First-principles data

Compound	Space group	Theory	Computed bandgap [eV]
FeCo₂Ge₄	C2/m	BEEF-vdW	0.00